Computed values

| compound | space group | system | method | remark | result |
|---|---|---|---|---|---|
| tetragonal Ga2AlSb3 | I-4m2, No. 119 | - | r2SCAN+rVV10 | - | rms displacement at 298 K (Ga, c) 0.111 Å; rms displacement at 298 K (Ga, perpendicular to c) 0.110 Å; rms displacement at 298 K (Al, c) 0.108 Å; rms displacement at 298 K (Al, perpendicular to c) 0.110 Å; rms displacement at 298 K (Sb, c) 0.104 Å; rms displacement at 298 K (Sb, perpendicular to c) 0.102 Å |
| Co2MnSi | P4/mmm | - | r2SCAN + spin-orbit coupling | - | orbital moments (spins along c, Co) 0.023 μB; orbital moments (spins along c, Mn) 0.014 μB; orbital moments (spins along a, Co) 0.023 μB; orbital moments (spins along a, Mn) 0.016 μB |
| tetragonal BaPtAuSn2 | P4/nmm, No. 129 | - | r2SCAN | - | field gradient Vzz (Au) -1.93 ×10²¹ V/m²; field gradient's asymmetry (Au) 0.00; quadrupole coupling size (Au) 25.6 MHz; highest NQR line (Au) 12.8 MHz |
| monoclinic Ca3Pu2TiN6 | Cm, No. 8 | - | r2SCAN | - | net magnetic moment 0.67 μB/atom |
| triclinic C26H42Si2 | P-1, No. 2 | - | r2SCAN+rVV10 shifted to the HSE06 gap | - | Abbe number 6.4 |
| Ag2CdSiSeS3 | Cm | - | r2SCAN | - | rms displacement at 298 K (Ag, a) 0.197 Å; rms displacement at 298 K (Ag, b) 0.228 Å; rms displacement at 298 K (Ag, c) 0.176 Å; rms displacement at 298 K (Cd, a) 0.138 Å; rms displacement at 298 K (Cd, b) 0.137 Å; rms displacement at 298 K (Cd, c) 0.153 Å |
| monoclinic Cu2ZnGeTe3S | Cm, No. 8 | - | r2SCAN+rVV10 | - | rms displacement along one axis at 0 K (Cu) 0.052 Å; rms displacement along one axis at 0 K (Zn) 0.050 Å; rms displacement along one axis at 0 K (Ge) 0.042 Å; rms displacement along one axis at 0 K (Te) 0.039 Å; rms displacement along one axis at 0 K (S) 0.051 Å |
| orthorhombic Sr2GeO4 (strontium orthogermanate) | Pna21, No. 33 | interstitial O (O(i)) | r2SCAN with HSE06 band edges | further charges may be stable | transition level above valence band (+2/+1) 0.49 eV |